Compound & Space group & Case & Method & Remark & Result \\
\hline
(11-20) trigonal ScAg$_2$InO$_4$ surface & P-3m1, trigonal & 8.1 Å thick layer & HSE06 & - & ionization potential 5.62 eV \\
triclinic Si$_8$Ge$_3$Sn$_5$ & P1, triclinic & neutral silicon vacancy (V$_{\mathrm{Si}}$) (site 6 of 8), 32-site supercell, all Δμ = 0 relative to the elemental phases & SevenNet-l3i5 (machine-learned potential) & doubtful: a label or description may not fit the structure that was computed & formation energy 0.73 eV \\
monoclinic MgIn$_2$S$_2$Te$_2$ & C2, monoclinic & - & r2SCAN & - & formation energy -0.81 eV/atom \\
(110) tetragonal MoGeSi surface & P4/mmm, tetragonal & 6.9 Å thick layer & LDA & - & density of states within about 0.2 eV of the Fermi level 0.744 states/eV per atom \\